Relaxed structures from a DFT study of the step O-MoO2Cl* + H2O → O-MoO2(OH)* + HCl (earlier: MoO2Cl2 binds at O-H and loses Cl as HCl) on hydroxylated monoclinic HfO2(-111), with 2.3 terminal OH and 2.3 bridging OH per nm²

They can include metastable forms, forms that only their symmetry keeps from distorting, and reference structures, such as a clean host or a free molecule. Many lattices were held, and may come from another functional. Learned potentials proposed many of the starting structures, and made any amorphous part.

A slab (12 H, 36 Hf, 1 Mo and 81 O atoms), relaxed in r2SCAN+rVV10 with the first 45 atoms held:
130
Lattice="11.8704 0 0 -4.9449 11.0328 0 0 0 24" pbc="T T F"
H 5.751 0.775 4.754
H 0.148 4.439 4.75
H 6.411 8.122 4.751
O 6.536 0.742 5.306
O 0.933 4.409 5.303
O 7.196 8.091 5.304
H 7.313 2.317 5.539
H 1.708 5.995 5.537
H -3.897 9.674 5.537
O 7.827 3.063 5.944
O 2.221 6.74 5.943
O -3.384 10.418 5.944
O 10.59 0.437 6.467
O 4.985 4.115 6.467
O -0.62 7.793 6.467
O 4.18 0.523 6.641
O -1.425 4.201 6.641
O 4.84 7.878 6.641
Hf 9.5 2.307 7.013
Hf 3.895 5.984 7.013
Hf -1.71 9.662 7.013
O 1.743 1.992 7.059
O 8.008 5.67 7.058
O 2.403 9.348 7.057
Hf 6.26 0.164 7.235
Hf 3.756 2.563 7.218
Hf 0.655 3.841 7.234
Hf -1.849 6.241 7.217
Hf 6.92 7.519 7.234
Hf 4.416 9.918 7.217
O 8.253 0.694 7.278
O 2.648 4.372 7.278
O -2.957 8.05 7.277
Hf 0.508 0.409 7.537
Hf 6.774 4.087 7.537
Hf 1.168 7.764 7.537
O 5.817 2.115 7.938
O 0.213 5.793 7.937
O 6.478 9.47 7.937
O -0.555 2.245 8.128
O 5.71 5.923 8.128
O 0.105 9.6 8.128
O 8.502 3.201 8.479
O 2.897 6.879 8.478
O -2.708 10.556 8.478
O 3.7 2.768 9.18
O -1.908 6.448 9.189
O 4.366 10.12 9.186
O 6.608 0.147 9.537
O 1.002 3.832 9.53
O 7.284 7.516 9.553
O 0.211 0.291 9.693
O 6.471 3.978 9.684
O 0.86 7.659 9.695
Hf 5.494 1.981 10.039
Hf 6.148 9.333 10.036
Hf -0.121 5.662 10.057
O 4.221 0.417 10.35
Hf -0.268 2.28 10.287
Hf 5.999 5.962 10.288
Hf 0.384 9.638 10.336
O 9.627 1.67 10.42
O -1.384 4.082 10.357
O 4.023 5.369 10.422
O 4.885 7.771 10.351
Hf 8.512 3.481 10.499
Hf 2.9 7.178 10.498
O -1.598 9.039 10.454
Hf -2.682 10.868 10.496
Hf 8.355 0.114 10.732
Hf 2.754 3.807 10.717
Hf -2.822 7.441 10.762
O 1.77 1.81 11.085
O 8.031 5.46 11.101
O 2.427 9.159 11.094
O 7.229 1.942 11.246
O 1.631 5.634 11.245
O -3.973 9.31 11.293
O 4.549 3.014 11.579
O -1.075 6.643 11.62
O 5.213 10.335 11.603
O -0.281 2.528 12.317
O 5.994 6.242 12.32
O 0.367 9.914 12.361
O 8.797 3.487 12.647
O 3.206 7.202 12.652
O -2.395 10.936 12.677
O 2.423 3.685 12.802
O 3.097 11.027 12.825
O -3.196 7.307 12.877
Hf 1.474 1.714 13.244
Hf 7.738 5.338 13.237
Hf 2.102 9.044 13.237
Hf -3.646 9.328 13.406
O 5.593 1.428 13.514
Hf 4.492 3.254 13.539
O -0.008 5.041 13.505
Hf 1.982 5.613 13.54
Hf 7.587 1.927 13.552
O 6.278 8.76 13.587
Hf 5.137 10.571 13.564
O 0.244 0.1 13.734
O 6.506 3.781 13.734
Hf -1.107 6.806 13.66
O 0.901 7.436 13.712
Hf -1.27 3.436 13.792
Hf 4.988 7.151 13.776
Hf -0.603 10.924 13.912
O -1.597 8.931 14.011
O 9.667 1.555 14.168
O 4.059 5.272 14.151
O 3.258 1.76 14.293
O 9.5 5.236 14.308
O 3.924 9.012 14.297
O 0.42 2.704 14.842
O 1.172 10.072 14.803
O 6.664 6.347 14.854
H 0.936 3.462 15.238
H 7.193 7.02 15.309
H 1.663 10.789 15.277
O 7.326 1.381 15.492
O 1.718 4.981 15.456
O -3.644 8.811 15.536
O -1.145 7.323 15.856
O -1.256 10.494 15.919
H 8.123 1.367 16.029
H 2.507 4.941 16.004
Mo -1.956 8.86 16.123
O -2.113 8.886 17.99
H -2.11 9.685 18.527

A slab (12 H, 36 Hf, 1 Mo and 81 O atoms), relaxed in rev-vdW-DF2 with the first 45 atoms held:
130
Lattice="11.8704 0 0 -4.9449 11.0328 0 0 0 24" pbc="T T F"
H 5.751 0.775 4.754
H 0.148 4.439 4.75
H 6.411 8.122 4.751
O 6.536 0.742 5.306
O 0.933 4.409 5.303
O 7.196 8.091 5.304
H 7.313 2.317 5.539
H 1.708 5.995 5.537
H -3.897 9.674 5.537
O 7.827 3.063 5.944
O 2.221 6.74 5.943
O -3.384 10.418 5.944
O 10.59 0.437 6.467
O 4.985 4.115 6.467
O -0.62 7.793 6.467
O 4.18 0.523 6.641
O -1.425 4.201 6.641
O 4.84 7.878 6.641
Hf 9.5 2.307 7.013
Hf 3.895 5.984 7.013
Hf -1.71 9.662 7.013
O 1.743 1.992 7.059
O 8.008 5.67 7.058
O 2.403 9.348 7.057
Hf 6.26 0.164 7.235
Hf 3.756 2.563 7.218
Hf 0.655 3.841 7.234
Hf -1.849 6.241 7.217
Hf 6.92 7.519 7.234
Hf 4.416 9.918 7.217
O 8.253 0.694 7.278
O 2.648 4.372 7.278
O -2.957 8.05 7.277
Hf 0.508 0.409 7.537
Hf 6.774 4.087 7.537
Hf 1.168 7.764 7.537
O 5.817 2.115 7.938
O 0.213 5.793 7.937
O 6.478 9.47 7.937
O -0.555 2.245 8.128
O 5.71 5.923 8.128
O 0.105 9.6 8.128
O 8.502 3.201 8.479
O 2.897 6.879 8.478
O -2.708 10.556 8.478
O 3.695 2.766 9.193
O -1.912 6.447 9.202
O 4.361 10.119 9.199
O 1.006 3.833 9.543
O 6.611 0.147 9.552
O 7.288 7.518 9.567
O 0.211 0.287 9.709
O 6.471 3.974 9.7
O 0.86 7.655 9.711
Hf 5.494 1.98 10.052
Hf -0.12 5.661 10.072
Hf 6.147 9.332 10.051
Hf -0.265 2.28 10.31
Hf 6.001 5.961 10.312
O 4.218 0.415 10.37
O 9.627 1.665 10.436
O -1.387 4.081 10.377
O 4.023 5.363 10.437
O 4.881 7.769 10.371
Hf 0.386 9.638 10.362
Hf 8.506 3.474 10.517
Hf 2.894 7.171 10.516
O -1.599 9.033 10.47
Hf -2.688 10.861 10.514
Hf 2.752 3.801 10.749
Hf 8.353 0.109 10.764
Hf -2.823 7.434 10.793
O 1.767 1.807 11.116
O 8.029 5.457 11.132
O 2.426 9.156 11.125
O 7.225 1.936 11.281
O 1.626 5.627 11.281
O -3.976 9.302 11.331
O 4.553 3.008 11.614
O 5.217 10.331 11.638
O -1.07 6.637 11.657
O -0.291 2.52 12.355
O 5.984 6.231 12.357
O 0.359 9.904 12.4
O 8.799 3.482 12.683
O 3.208 7.195 12.687
O -2.39 10.931 12.712
O 2.422 3.676 12.847
O -3.194 7.297 12.921
O 3.096 11.019 12.868
Hf 1.472 1.706 13.29
Hf 7.737 5.328 13.281
Hf 2.099 9.036 13.283
Hf -3.641 9.323 13.455
O 5.592 1.415 13.557
Hf 7.588 1.92 13.608
Hf 4.489 3.241 13.586
O -0.008 5.032 13.553
Hf 1.982 5.607 13.597
O 6.277 8.748 13.625
Hf 5.135 10.558 13.611
Hf -1.113 6.799 13.709
O 0.243 0.093 13.794
O 6.505 3.773 13.796
Hf 4.987 7.139 13.834
O 0.898 7.43 13.772
Hf -1.271 3.424 13.852
Hf -0.606 10.909 13.975
O -1.601 8.923 14.077
O 9.662 1.545 14.235
O 4.056 5.261 14.217
O 3.254 1.748 14.36
O 9.495 5.225 14.375
O 3.922 9.001 14.363
O 0.423 2.696 14.905
O 6.667 6.338 14.917
O 1.176 10.065 14.863
H 0.945 3.467 15.306
H 1.672 10.798 15.337
H 7.203 7.022 15.373
O 1.709 4.966 15.523
O 7.314 1.362 15.558
O -3.661 8.792 15.598
O -1.142 7.312 15.932
O -1.258 10.483 16.003
H 8.115 1.346 16.109
H 2.503 4.925 16.081
Mo -1.97 8.846 16.211
O -2.151 8.856 18.084
H -2.188 9.654 18.641

A slab (12 H, 36 Hf, 1 Mo and 81 O atoms), relaxed in PBEsol with the first 45 atoms held:
130
Lattice="11.8704 0 0 -4.9449 11.0328 0 0 0 24" pbc="T T F"
H 5.751 0.775 4.754
H 0.148 4.439 4.75
H 6.411 8.122 4.751
O 6.536 0.742 5.306
O 0.933 4.409 5.303
O 7.196 8.091 5.304
H 7.313 2.317 5.539
H 1.708 5.995 5.537
H -3.897 9.674 5.537
O 7.827 3.063 5.944
O 2.221 6.74 5.943
O -3.384 10.418 5.944
O 10.59 0.437 6.467
O 4.985 4.115 6.467
O -0.62 7.793 6.467
O 4.18 0.523 6.641
O -1.425 4.201 6.641
O 4.84 7.878 6.641
Hf 9.5 2.307 7.013
Hf 3.895 5.984 7.013
Hf -1.71 9.662 7.013
O 1.743 1.992 7.059
O 8.008 5.67 7.058
O 2.403 9.348 7.057
Hf 6.26 0.164 7.235
Hf 3.756 2.563 7.218
Hf 0.655 3.841 7.234
Hf -1.849 6.241 7.217
Hf 6.92 7.519 7.234
Hf 4.416 9.918 7.217
O 8.253 0.694 7.278
O 2.648 4.372 7.278
O -2.957 8.05 7.277
Hf 0.508 0.409 7.537
Hf 6.774 4.087 7.537
Hf 1.168 7.764 7.537
O 5.817 2.115 7.938
O 0.213 5.793 7.937
O 6.478 9.47 7.937
O -0.555 2.245 8.128
O 5.71 5.923 8.128
O 0.105 9.6 8.128
O 8.502 3.201 8.479
O 2.897 6.879 8.478
O -2.708 10.556 8.478
O 3.701 2.771 9.18
O -1.907 6.453 9.189
O 4.367 10.123 9.185
O 6.608 0.151 9.539
O 1.004 3.836 9.531
O 7.285 7.519 9.555
O 0.214 0.291 9.692
O 6.475 3.978 9.683
O 0.864 7.66 9.694
Hf 5.494 1.979 10.033
Hf 6.148 9.329 10.031
Hf -0.122 5.66 10.052
O 4.218 0.418 10.345
Hf -0.263 2.284 10.287
O -1.387 4.083 10.347
Hf 6.002 5.966 10.289
O 4.881 7.771 10.344
Hf 0.387 9.643 10.339
O 9.629 1.674 10.429
O 4.025 5.372 10.428
Hf 8.509 3.482 10.501
Hf 2.895 7.179 10.501
O -1.596 9.042 10.461
Hf -2.687 10.868 10.5
Hf 8.357 0.118 10.735
Hf 2.756 3.811 10.72
Hf -2.819 7.446 10.769
O 1.765 1.812 11.089
O 8.027 5.463 11.106
O 2.422 9.162 11.099
O 7.229 1.942 11.251
O 1.63 5.634 11.251
O -3.973 9.309 11.296
O 4.552 3.012 11.577
O -1.074 6.639 11.62
O 5.213 10.332 11.599
O -0.281 2.544 12.316
O 5.992 6.252 12.321
O 0.363 9.921 12.364
O 8.798 3.493 12.65
O 3.205 7.203 12.654
O -2.395 10.938 12.682
O 8.048 0 12.821
O 2.431 3.689 12.8
O -3.191 7.311 12.879
Hf 1.471 1.719 13.248
Hf 7.739 5.34 13.24
Hf 2.095 9.05 13.245
Hf -3.642 9.336 13.409
O 5.596 1.442 13.528
Hf 7.594 1.934 13.543
Hf 4.491 3.254 13.536
O -0.002 5.05 13.517
Hf 1.986 5.618 13.535
O 6.279 8.768 13.598
Hf 5.135 10.57 13.558
O 0.24 0.105 13.733
O 6.508 3.786 13.748
Hf -1.109 6.804 13.662
O 0.904 7.437 13.729
Hf -1.261 3.436 13.803
Hf 4.99 7.154 13.782
Hf -0.597 10.928 13.925
O -1.596 8.932 14.018
O 9.665 1.56 14.177
O 4.057 5.278 14.165
O 3.261 1.763 14.292
O 9.504 5.238 14.308
O 3.926 9.017 14.292
O 0.432 2.721 14.836
O 1.186 10.103 14.799
O 6.672 6.362 14.853
H 0.969 3.52 15.212
H 1.696 10.872 15.236
H 7.209 7.073 15.273
O 1.72 4.905 15.437
O 7.334 1.305 15.473
O -3.653 8.786 15.532
O -1.144 7.317 15.857
O -1.258 10.491 15.921
H 8.163 1.261 15.979
H 2.536 4.835 15.96
Mo -1.961 8.853 16.117
O -2.116 8.888 17.982
H -2.089 9.687 18.536
